Ti4N5 [No. 87], wavelength: 633, thickness: 10
functional: r2SCAN, for the best-conducting or the mean polarisation
lowest plasmon energy for the electric field along the most conductive direction or averaged over directions: 1.21 eV